First-principles data

RPBE-D3//r2SCAN+rVV10 run on MoCl₅ on C-type (bixbyite) In₂O₃(111) after fluorination to 3.4 bridging F per square nanometre, molecularly adsorbed at 0.56 per nm² (remark: not checked against measurements; at best metastable, as a reacted form is lower in r2SCAN+rVV10; a bond of the surface opens) finished: adsorption energy (negative if bound) = -1.61 eV
rev-vdW-DF2 run on Mo(PF₃)₆ on PF₃/Mo(110) at a precoverage of 1.7 PF₃/nm², periodic surface cell of 1.75 square nanometres (remark: this method missed its lab check on clean surfaces) finished: adsorption energy (negative if bound) = -0.61 eV, change in adsorption energy from the clean surface (positive if weaker) = -0.17 eV
HSE06-D3//r2SCAN+rVV10 run on EtOH adsorbed on α-cristobalite SiO2(101) with 4.9 Cl per nm², molecularly adsorbed at 0.61 per nm² (remark: not checked against measurements) finished: adsorption energy (negative if bound) = -0.40 eV
r2SCAN+rVV10 run on GaEt3 adsorbed on bare β-Si3N4(0001), molecularly adsorbed at 0.67 per nm² (remark: not checked against measurements; partly dissociated, with a bond stretched by over 18%; the surface is metastable, as it has a lower form; at best metastable, as a reacted form is lower in r2SCAN+rVV10) finished: adsorption energy (negative if bound) = -3.67 eV
RPBE//rev-vdW-DF2 run on C₂H₄ adsorbate on the Si termination of HfSi(210) (axis convention b < c < a) (remark: the same calculation in rev-vdW-DF2 missed its lab check) finished: adsorption energy (negative if bound) = -0.27 eV, formation energy (against CH4(g) and H2(g)) = 2.16 eV
ωB97M-V//r2SCAN+rVV10 run on OH on 4H-SiC(0001̄) terminated by one H atom per surface C atom, molecularly adsorbed at 1.02 per nm² (remark: not checked against measurements; a bond of the surface opens) finished: adsorption energy (negative if bound) = -1.35 eV
RPBE//rev-vdW-DF2 run on Al(CH₃)ClI on θ-CuAl₂(101), Al/Cu termination (remark: the same calculation in rev-vdW-DF2 missed its lab check) finished: adsorption energy (negative if bound) = -0.70 eV, formation energy (against Al(s), CH4(g), HCl(g), HI(g) and H2(g)) = -2.02 eV
rev-vdW-DF2 run on CO₂ on Al-terminated D0₂₃-ZrAl₃(110) (remark: this method missed its lab check) finished: adsorption energy (negative if bound) = -1.02 eV, formation energy (against H2O(g), CH4(g) and H2(g)) = 0.97 eV
rev-vdW-DF2 run on cyclo-C(CO)CHCHCHCH adsorbed on Rh(100) (remark: this method missed its lab check) finished: adsorption energy (negative if bound) = -3.92 eV, formation energy (against H2O(g), CH4(g) and H2(g)) = 5.25 eV
r2SCAN+rVV10 run on NH₂ on clean RuO₂(110), molecularly adsorbed at 0.85 per nm² (remark: this method missed its lab check; the slab's magnetism is unchecked; the slab's magnetism is probably much exaggerated) finished: adsorption energy (negative if bound) = -2.57 eV
r2SCAN+rVV10//rev-vdW-DF2 run on atomic F adsorbed on Si-terminated C54-TiSi2(111) precovered with 13.2 F per nm², periodic surface cell of 1.36 square nanometres (remark: the same calculation in rev-vdW-DF2 missed its lab check on clean surfaces; the surface itself rearranges; the layer rearranges into a lower form than its reference; the layer has a lower arrangement that the search missed; the search may have missed a lower arrangement of the layer; may include a further rebuilding of the surface; the layer is metastable) finished: adsorption energy (negative if bound) = -6.00 eV
RPBE//rev-vdW-DF2 run on Ru(hfac)2(CO)2 adsorbed on Ru(0001) precovered with 13.2 Al per nm², 1.59 nm² cell, hfac: hexafluoroacetylacetonate (remark: the same calculation in rev-vdW-DF2 missed its lab check on clean surfaces; the surface itself rearranges; an adsorbed state may be short-lived; the search may have missed a lower arrangement of the layer) finished: adsorption energy (negative if bound) = 0.09 eV
rev-vdW-DF2 run on Al(CH3CH(CH2)CH3)3 adsorbed on Al-terminated RuAl(100) precovered with 1.2 dmbd per nm², 1.61 nm² cell, dmbd: 2,3-dimethylbutadiene (remark: this method missed its lab check on clean surfaces) finished: adsorption energy (negative if bound) = -1.09 eV
HSE06-D3//r2SCAN+rVV10 run on CO/α-Al₂O₃(11̄02), hydroxylated (terminal OH: 4.1 nm⁻², bridging OH: 4.1 nm⁻²), molecularly adsorbed at 0.82 per nm² (remark: not checked against measurements) finished: adsorption energy (negative if bound) = -0.76 eV
r2SCAN+rVV10//rev-vdW-DF2 run on atomic Br adsorbed on Si-terminated tetragonal MoSi2(112) precovered with 12.1 O per nm², 1.24 nm² cell (remark: the same calculation in rev-vdW-DF2 missed its lab check on clean surfaces; the surface itself rearranges; the layer rearranges into a higher form than its reference, and a lower one may exist; the layer has a lower arrangement that the search missed; may include a further rebuilding of the surface) finished: adsorption energy (negative if bound) = -3.48 eV, change in adsorption energy from the clean surface (positive if weaker) = -0.12 eV
rev-vdW-DF2//r2SCAN+rVV10 run on InMe3 adsorbed on GaAs(110), with one OH on each top Ga and one H on each top As, coverage 0.74 per nm², intact (remark: not checked against measurements; the surface is metastable, as it has a lower form; at best metastable, as a reacted form is lower in r2SCAN+rVV10) finished: adsorption energy (negative if bound) = -0.92 eV
optB88-vdW//rev-vdW-DF2 run on AlCl3 adsorbed on Al/Ni-terminated NiAl(110) precovered with 2.4 dmap per nm², 1.64 nm² cell, dmap: 1-dimethylamino-2-propoxide (remark: the same calculation in rev-vdW-DF2 missed its lab check on clean surfaces; the layer has a lower arrangement that the search missed) finished: adsorption energy (negative if bound) = -2.21 eV
rev-vdW-DF2 run on SiCl₄ adsorbed on Si-terminated IrSi(011) (axes b < a < c) precovered with 7.6 Cl per nm², periodic surface cell of 1.57 square nanometres (remark: this method missed its lab check on clean surfaces) finished: adsorption energy (negative if bound) = -0.34 eV, change in adsorption energy from the clean surface (positive if weaker) = 0.10 eV
r2SCAN+rVV10//rev-vdW-DF2 run on SiCl₂ adsorbed on the Si-terminated Mo₃Si(110) surface precovered with 14.8 Si atoms/nm², periodic surface cell of 1.35 square nanometres (remark: the same calculation in rev-vdW-DF2 missed its lab check on clean surfaces; an adsorbed state may be short-lived; the layer has a lower arrangement that the search missed) finished: adsorption energy (negative if bound) = -2.22 eV, change in adsorption energy from the clean surface (positive if weaker) = 0.45 eV
RPBE//rev-vdW-DF2 run on H₂O on F-precovered Ir(211) (12.8 F/nm²), periodic surface cell of 1.09 square nanometres (remark: the same calculation in rev-vdW-DF2 missed its lab check on clean surfaces; the layer rearranges into a higher form than its reference, and a lower one may exist) finished: adsorption energy (negative if bound) = -0.91 eV, change in adsorption energy from the clean surface (positive if weaker) = -0.62 eV
optB88-vdW//rev-vdW-DF2 run on Cl-covered (7.8 atoms/nm²), Al/Ir-terminated IrAl(110) surface with one I adatom added, periodic surface cell of 1.02 square nanometres (remark: the same calculation in rev-vdW-DF2 missed its lab check on clean surfaces; the layer rearranges into a higher form than its reference, and a lower one may exist) finished: adsorption energy (negative if bound) = -1.36 eV, change in adsorption energy from the clean surface (positive if weaker) = 1.48 eV
RPBE//rev-vdW-DF2 run on SiH2Cl2 adsorbed on Si-terminated tetragonal WSi2(112) precovered with 4.8 CH3 per nm², 1.24 nm² cell (remark: the same calculation in rev-vdW-DF2 missed its lab check on clean surfaces) finished: adsorption energy (negative if bound) = 0.19 eV, change in adsorption energy from the clean surface (positive if weaker) = 0.02 eV
ωB97M-V//r2SCAN+rVV10 run on EtSH adsorbed on GaN(0001), with three F for every four top Ga atoms, coverage 0.95 per nm², intact (remark: not checked against measurements; the slab has an unscreened polarization field; a bond of the surface opens) finished: adsorption energy (negative if bound) = -1.81 eV
r2SCAN+rVV10 run on MoCl₅ on Si₀.₅Ge₀.₅(100) with Si–OH and Ge–H on every dimer, arranged on alternate sides of the row, molecularly adsorbed at 0.82 per nm² (remark: not checked against measurements; the gap nearly closes, so it's sensitive to the cell and method; one random arrangement of the alloy) finished: adsorption energy (negative if bound) = -1.56 eV
RPBE-D3//r2SCAN+rVV10 run on SiMe3(NMe2) adsorbed on hydroxylated monoclinic ZrO2(-111), with 2.3 terminal OH, 2.3 bridging OH and 2.3 H2O per nm², molecularly adsorbed at 0.75 per nm² (remark: not checked against measurements) finished: adsorption energy (negative if bound) = -0.78 eV
vdW-DF2 run on CH₄ on unpassivated, bare Au(111), molecularly adsorbed at 0.86 per nm² (remark: the same calculation in r2SCAN+rVV10 missed its lab check; the real surface's reconstruction is left out) finished: adsorption energy (negative if bound) = -0.14 eV
r2SCAN+rVV10//rev-vdW-DF2 run on atomic Br adsorbed on Si-terminated TaSi₂(101̄2) precovered with 15.7 Si per nm², periodic surface cell of 1.53 square nanometres (remark: the same calculation in rev-vdW-DF2 missed its lab check on clean surfaces; the surface itself rearranges; the layer rearranges into a lower form than its reference; the layer has a lower arrangement that the search missed; the layer is metastable) finished: adsorption energy (negative if bound) = -3.41 eV
RPBE-D3//r2SCAN+rVV10 run on octafluorocyclobutane adsorbed on a free monolayer of WS2, molecularly adsorbed at 0.72 per nm² (remark: not checked against measurements) finished: adsorption energy (negative if bound) = -0.24 eV
HSE06-D3//r2SCAN+rVV10 run on Si(OEt)4 adsorbed on hydroxylated rutile SnO2(110), with 4.7 terminal OH and 4.7 bridging OH per nm², molecularly adsorbed at 0.78 per nm² (remark: not checked against measurements; depends on the slab's thickness) finished: adsorption energy (negative if bound) = -0.98 eV
r2SCAN+rVV10 run on octafluorocyclobutane adsorbed on fluorinated anatase TiO2(101), with 5.2 terminal F and 5.2 bridging F per nm², molecularly adsorbed at 0.86 per nm² (remark: not checked against measurements) finished: adsorption energy (negative if bound) = -0.39 eV
ωB97M-V//r2SCAN+rVV10 run on Ta(NMe2)5 adsorbed on chlorinated monoclinic HfO2(-111), with 2.3 terminal Cl and 6.9 bridging Cl per nm², molecularly adsorbed at 0.76 per nm² (remark: not checked against measurements) finished: adsorption energy (negative if bound) = -0.87 eV
ωB97M-V//r2SCAN+rVV10 run on AlMe2(OiPr) adsorbed on bare β-Ga2O3(010), coverage 0.73 per nm², intact (remark: not checked against measurements; counts from the monomer, though the vapour can be largely dimers; the surface is metastable, as it has a lower form; at best metastable, as a reacted form is lower in r2SCAN+rVV10) finished: adsorption energy (negative if bound) = -4.36 eV